Simulation summary

RbSnCl3 (space group Amm2), (010) surface, 11.4 Å film; rev-vdW-DF2 (remark: doubtful: it includes the strain energy of another functional's geometry); surface energy: 0.08 J/m2
Y2Cu2Se (space group P-6m2); DFT-PBEsol; density of states within about 0.4 eV of the Fermi level: 0.623 states/eV per atom
ordered Zr0.5Ti0.5O2 (space group P-42_1m), (100) slab, 7.1 Å film; DFT-HSE06; ionization energy: 8.62 eV
Y6SbP2Se3 (space group P-1), As incorporated on the P sublattice, 1 in 6; DFT-HSE06; density of states within about 0.4 eV of the Fermi level: 0.273 states/eV per atom
CoCu3Al5 (space group C2), Hg incorporated on the Al sublattice (next to 4 Cu), 1 in 20; DFT-r2SCAN; density of states within about 0.4 eV of the Fermi level: 0.390 states/eV per atom; spin polarisation near the Fermi level: -18.28 %; net spin moment of the cell: 6.171 μB; largest spin moment on one atom: 1.760 μB
Ti3Cr5 (space group Im-3m); MACE-MPA-0 (machine-learned potential); volume: 13.4 Å³/atom
Sc2TiO5 (space group Cmc2_1), Ca incorporated on the Sc sublattice (site 1 of 2), 1 in 12; DFT-HSE06 (remark: doubtful); calculated widest gap near the Fermi level: 2.606 eV
Ag3Cu2Al3 (space group P3m1); EAM (force field); elastic constant C44: 25.12 GPa; Poisson's ratio (Hill average): 0.365; longitudinal speed of sound in a polycrystal: 4.554 km/s; transverse speed of sound in a polycrystal: 2.098 km/s; elastic Debye temperature: 280.6 K
ZrHf2S (space group Cmcm); mBEEF; density of states within about 0.4 eV of the Fermi level: 0.539 states/eV per atom
Ni3AgIn2 (space group P-6m2), neutral Ni vacancy, 36-atom cell; HISS; density of states within about 0.4 eV of the Fermi level: 0.389 states/eV per atom
Pd3Se (space group Cmcm), (100) slab, 7.7 Å film; TM (remark: doubtful: it includes the strain energy of another functional's geometry); surface energy: 1.66 J/m2
TiCuAl (space group P-6m2); DFT-PBEsol; elastic Debye temperature: 519.0 K
ordered Sb2S1.5Se1.5 (space group Pmc2_1), atomically thin sheet, 1 layer; rev-vdW-DF2; mean electron mass: 0.19 m_e
Y5CuGa4 (space group P4/mmm), (101) surface, 13.7 Å film; DFT-r2SCAN; work function: 3.60 eV
ZrS, (100) thin film, about 9 Å thick, with Te for the outermost S; TM; calculated band gap: 0.00 eV
MgZn2O3, (10-10) thin film, about 10 Å thick ({211} on the underlying cubic axes), with Cd for the outermost Zn; DFT-PBEsol; mean distance to the nearest neighbour: 2.059 Å; height between the outermost atoms: 9.852 Å; distance from a replaced site to the nearest atom of the rest of the film: 2.182 Å